Calculated properties

phenol adsorbed on Ir(111), with a quarter layer of O in fcc hollows (2×2), coverage 0.98 per nm², intact / r2SCAN+rVV10 (remark: a bond of the surface opens) / shortest bond length between an C atom of the adsorbate and an Ir atom of the surface: 2.14 angstrom / shortest bond length between an C atom of the adsorbate and an O atom of the surface: 1.38 angstrom / maximum change in C–C bond length upon adsorption: 0.131 angstrom / largest change in C-O bond length on adsorption: 0.054 angstrom